Task: estimate the HSE06 result for a sheet of LiAlBr₄ (lithium tetrabromoaluminate).
Answer: computed electronic band gap 4.37 eV

Q: What does PBE give for Al$_2$SeS (space group Pmn2$_1$) (-1% uniaxial strain along [001])?
A: The static relative permittivity is 9.2.

Task: estimate the optB86b-vdW result for WVS4 (space group P-6m2) (+4.5% shear strain between [0001] and [11-20]).
Answer: density of states N(E) averaged over approximately E$_F$ ± 0.2 eV 0.348 states/eV per atom, degree of spin polarisation around E$_F$ -33.41 % and largest atomic spin magnetic moment 0.642 Bohr magnetons

Q: What does PBEsol give for ZrHf$_2$GeSi$_2$N$_8$ (space group C2) (remark: doubtful: the differences between the cells may be largely numerical noise or rounding)?
A: The electron band mass is 0.66 m_e.

Q: What does RPBE give for rock-salt HfN (space group Fm-3m)?
A: The bulk modulus B is 262 GPa.
Experiment gives HfN (Fm-3m) a bulk modulus of 306 GPa (rock salt).

Task: estimate the LAK result for the Ag-Cu-In compound AgCuIn$_2$ (space group Pmm2) (at 8 GPa).
Answer: density of states N(E) averaged over approximately E$_F$ ± 0.2 eV 0.235 states/eV per atom and mean carrier speed at the Fermi energy 9.981 10⁵ m/s

Task: estimate the MACE-MPA-0 (machine-learned potential) result for cubic double perovskite ReCrSr$_2$O$_6$ (+1% biaxial strain in the (001) plane, other dimensions held).
Answer: strain energy 2.627 meV per atom and average in-plane stress (σ$_{xx}$ + σ$_{yy}$)/2 (tensile > 0) 3.245 GPa

Q: What does PBEsol give for a two-dimensional structure of Bi$_4$S$_3$Te$_3$?
A: The computed electronic band gap is 0.98 eV.